With DD-RSH-CAM, we obtain for RbCsTe (P4/nmm, tetragonal) ((001) biaxial strain, ε = +3%) a calculated minimum direct band gap of 3.701 eV.

Calculations on Sc3CoNi2 (P4/mmm) with HSE06 hybrid DFT (remark: doubtful) yield a volume of 16.2 Å³/atom.